First-principles data

According to harmonic transition-state theory on RPBE//rev-vdW-DF2, the reaction RuOF4* → RuF4* + O* on Ru(0001) precovered with 5.9 CH3 per nm² (1.02 nm² cell) (remark: any barrier to entering the layer is left out; may be too fast, as any rise to the separated fragments isn't counted) has a decadic logarithm of the reactive sticking coefficient at 300 °C in the absence of blocking by the layer of 0.0. According to harmonic transition-state theory on rev-vdW-DF2, the reaction MoH2(EtCp)2* → MoH2(cyclo[C(CHCH3)CHCHCHCH])(EtCp)* + H* on Mo(110) precovered with 9.1 O per nm² (surface cell area 1.75 nm²) (remark: this method missed its lab check on clean surfaces' barriers; may be too fast, as any rise to the separated fragments isn't counted) has a decadic logarithm of the reactive sticking coefficient at 300 °C in the absence of blocking by the layer of 0.0.